DFT results

clean Si(001)-(2×1) with rebonded SB steps, reaction PH3(g) → PH2* + H* (dissociative adsorption) at two neighbouring rebonded atoms at a step's foot (bare Si and bare Si), 4.73 nm² cell | r2SCAN+rVV10 (remark: not checked against measurements; a structure isn't fully relaxed; other bonds change too; the steps were kept buckled, though a level form with spins is lower in some methods) | reaction energy (from the separated reactants to the product) -2.58 eV
a Si dangling bond (backed by three Si) near the interface of HfSiO4 on Si(001), 0.6 Å into the Si from interface 1, the upper (001) face of Si against HfSiO4, total charge 0, reaction: Si• + H2O → Si-OH + H | r2SCAN + harmonic transition-state theory (remark: one path at one site in one model; the released atom ends up bonded, not free; an end point may not be fully relaxed; more than one step, with one saddle converged; the path dips below its end; the products have a lower arrangement; only H's modes are counted; no tunnelling; not checked against measurements) | kinetic isotope effect on the reverse rate, hydrogen over deuterium (at 125 °C) 1.8 | kinetic isotope effect on the reverse rate, hydrogen over deuterium (at 400 °C) 1.6
subsurface N interstitial in Mo(111), 1.9 N atoms/nm², most stable site up to 2.15 Å deep | rev-vdW-DF2 | largest displacement of a host atom 0.82 Å | strain energy of the host lattice 1.63 eV
a free-standing (011) film of 8 cation layers cut from polar orthorhombic (Pca21) Hf0.5Zr0.5O2, polar axis c, Hf and Zr in alternate planes, with 3 HF taken up on each face per 37 Å² cell | PBEsol on r2SCAN+rVV10 geometries (remark: not checked against measurements) | energy of the crystal that it was cut from relative to the bulk monoclinic (P21/c) phase 55.2 meV per cation
TiSi2 (Cmcm), O trapped at a vacancy of Si, the lowest of the inequivalent Si sites, O next to 1 Si and 2 Ti, including the vacancy's formation, O taken from O2 gas, removed Si referred to the pure element | r2SCAN+rVV10 on rescaled r2SCAN geometries (remark: not checked against measurements) | solution energy (without zero-point energy) -1.17 eV | solution energy (with zero-point energy from r2SCAN) -1.15 eV
4H-SiC, vanadium substituting for carbon, 4H polytype, quasi-cubic (k) C site, neutral, 3 unpaired electrons, V relaxed off the site, like an interstitial beside a vacancy, 1e20 defects/cm³, averaged over directions | r2SCAN + T-matrix and Boltzmann transport (remark: this method missed its lab check; leaves out scattering by the defect's spin or reorientation) | reduction of the lattice thermal conductivity at 300 K 60 % | added thermal resistivity at 300 K 3.5 m K/kW
delta-Ni3Sb, r2SCAN structure, axes a < c < b | PBEsol + Boltzmann transport with a constant relaxation time (remark: the same calculation in r2SCAN missed its lab check on Hall coefficients for a constant mean free path) | ordinary weak-field Hall coefficient at 295 K (negative if electron-like) (field along a) 1.36 ×10⁻¹⁰ m³/C | ordinary weak-field Hall coefficient at 295 K (negative if electron-like) (field along b) -0.365 ×10⁻¹⁰ m³/C | ordinary weak-field Hall coefficient at 295 K (negative if electron-like) (field along c) 0.047 ×10⁻¹⁰ m³/C | ordinary weak-field Hall coefficient at 295 K (negative if electron-like) (averaged over directions) 0.346 ×10⁻¹⁰ m³/C
diffusion of the interstitial H along the (211) twin boundary in θ-CuAl2 | PBEsol (remark: not checked against measurements) | segregation energy from the same defect in bulk CuAl2 (negative if bound) -0.11 eV
perovskite SrTiO3, (111) film at -0.5% biaxial strain, space group P1, pseudocubic axes a ≤ b ≤ c, single domain at 0 K and fixed strain | PBEsol (remark: the same calculation in r2SCAN+rVV10 missed its lab check; a very soft mode makes the permittivity uncertain normal to the film; functionals disagree over twofold along one direction; functionals disagree on whether it's polar; the cell is polar, so this may be a frozen ferroelectric's response; its symmetry isn't settled; omits the quantum motion that keeps real SrTiO3 non-polar) | mean static permittivity 670 | static permittivity normal to the film 790 | static permittivity along a 400 | static permittivity along b 350 | static permittivity along c 1250
amorphous Al2O3 film on amorphous InGa3Zn2O8, O atom (bonded to 1 Ga at 1.88 Å, 1 Zn at 1.99 Å and 1 In at 2.17 Å; 4.3 Å into the amorphous InGa3Zn2O8 from the interface) in a stack | PBEsol ΔSCF on HSE06 geometries (remark: atoms' shifts narrowly missed their lab check; one small model of the interface) | core-level O 1s binding-energy shift (relative to the mean line inside the amorphous InGa3Zn2O8) -0.42 eV | initial-state part of the O 1s shift (relative to the mean line inside the amorphous InGa3Zn2O8) -0.28 eV | final-state (screening) part of the O 1s shift (relative to the mean line inside the amorphous InGa3Zn2O8) -0.14 eV
Os2Al3 (I4/mmm, tetragonal), disorder due to antisite defects, long-range order parameter 0.00, where 1 is ordered and 0 random, begun with parallel moments, atoms at rest, averaged over directions, two spin channels in parallel | r2SCAN + Kubo-Greenwood on PBEsol geometries (remark: not checked against measurements; spin mixing could raise it; the lattice partly rebuilt itself on relaxing; a cell changed shape, which a film might not allow; this functional tends to overestimate metals' moments) | residual resistivity 299 μΩ cm
Ga_Al defect in the topmost plane of the Al-terminated (110) surface of Al3Ti | r2SCAN+rVV10 on rescaled rev-vdW-DF2 geometries (remark: the same calculation in rev-vdW-DF2 missed its lab check on pure metals) | substitution energy (Ga taken from gaseous GaH3 minus 3/2 H2, Al returned to solid Al) -1.80 eV | segregation energy (from the like site 5.4 Å deep, negative if this site is favored) -0.25 eV
GaAs, tin substituting for arsenic (Sn(As)), in its lowest form at each charge | HSE06 | transition level above valence band (0/-1) 0.21 eV | pressure coefficient of the transition level's height above the valence band (0/-1) -1 meV/GPa | pressure coefficient of the transition level's depth below the conduction band (0/-1) 118 meV/GPa [lab value: GaAs (zincblende, F-43m): defect level above the valence band = 167 meV (for Sn, acceptor)]
Ge, migration of the antimony interstitial, path: the lowest for long-range travel, charge +1 | HSE06 (remark: a rival form or path lies close; the same calculation in r2SCAN missed its lab check) | lowest principal value of the saddle's elastic dipole less the ground state's orientation average (positive if it expands the crystal) -5.1 eV | middle principal value of the saddle's elastic dipole less the ground state's orientation average (positive if it expands the crystal) -1.9 eV | highest principal value of the saddle's elastic dipole less the ground state's orientation average (positive if it expands the crystal) 11.7 eV
elementary step WO(OH)* + * → WO2* + H* on tetragonal WSi2(112) with Si termination | harmonic transition-state theory on RPBE//rev-vdW-DF2 | log10 of the forward rate constant in s⁻¹ (200 °C) 3.8 | log10 of the forward rate constant in s⁻¹ (300 °C) 5.3 | log10 of the forward rate constant in s⁻¹ (400 °C) 6.3
Hf0.25Zr0.75O2:Ge (Pca2₁, Ge on 6.25% of cation sites), stress-free, one quasi-random Zr23Hf7Ge2O64 cell | HSE06 (remark: not checked against measurements) | calculated band gap (counting any defect levels) 5.58 eV